First-principles data

| Crystal | Case | Method | Remark | Result |
|---|---|---|---|---|
| dehydrated surface of amorphous SiO2 bearing strained, exposed Si centers and 1.4 free OH groups per square nanometer | reaction aniline → NHPh* + H* (by N-H scission, opening one of the surface's Si-O bonds), 1.45 nm² periodic slab, gas held at 10 Pa | transition-state theory on optB88-vdW//r2SCAN+rVV10 | r2SCAN+rVV10 missed its lab check on sticking probabilities; one patch of a glass that a learned potential made; the product can fall back, so it assumes a further step that takes 1 s; the slab has a lower form | log10 of the site-normalized net reaction rate in s⁻¹ at 150 °C, with competing channels neglected 2.9; log10 of the site-normalized net reaction rate in s⁻¹ at 250 °C, with competing channels neglected 2.4; log10 of the site-normalized net reaction rate in s⁻¹ at 350 °C, with competing channels neglected 1.8; log10 of the site-normalized net reaction rate in s⁻¹ at 450 °C, with competing channels neglected -0.2 |
| bare Ru(0001) surface | reaction Ru(cymene)(chd) → Ru(cymene)* + chd* (Ru(cymene)(chd) = (1,3-cyclohexadiene)(p-cymene)ruthenium) at a full inhibitor layer of acetic acid (bound by AcOH → C2H3O2* + ½ H2; 7.6 per nm²), 1.57 nm² periodic slab, gas held at 10 Pa | transition-state theory on optB88-vdW//r2SCAN+rVV10 | not checked against measurements; a surface atom is drawn up, over an unknown barrier; from a constrained structure, not a true saddle; the final products' energy is unknown; the inhibitors move aside, over an unknown barrier; with estimated vibrations | log10 of the site-normalized net reaction rate in s⁻¹ at 150 °C, with competing channels neglected -73.1; log10 of the site-normalized net reaction rate in s⁻¹ at 250 °C, with competing channels neglected -59.7; log10 of the site-normalized net reaction rate in s⁻¹ at 350 °C, with competing channels neglected -50.5 |
| amorphous Si3N4 with 4.3 NH2 and 4.3 NH per nm² | reaction Hf(NEtMe)4 → HfC12H32N4* (in which the surface's N-Si bond parts; Hf(NEtMe)4 = tetrakis(ethylmethylamido)hafnium), 2.33 nm² cell, gas at 10 Pa | transition-state theory on optB88-vdW//r2SCAN+rVV10 | r2SCAN+rVV10 missed its lab check on sticking probabilities; its edge-sharing tetrahedra may be unusually reactive; one patch of a glass that a learned potential made; other bonds change too; the slab has a lower form; with estimated vibrations | log10 of the site-normalized net reaction rate in s⁻¹ at 150 °C, with competing channels neglected -6.0; log10 of the site-normalized net reaction rate in s⁻¹ at 250 °C, with competing channels neglected -5.8; log10 of the site-normalized net reaction rate in s⁻¹ at 350 °C, with competing channels neglected -5.7; log10 of the site-normalized net reaction rate in s⁻¹ at 450 °C, with competing channels neglected -5.5 |